Ni adatom on bare TiN(100) / r2SCAN+rVV10 / distance to the nearest N atom (at its lowest site): 1.81 Å / height above the clean surface's outermost atom (at its lowest site): 1.64 Å / Bader charge (at its lowest site): -0.27 e / magnitude of its Hirshfeld spin moment (at its lowest site): 0.68 μB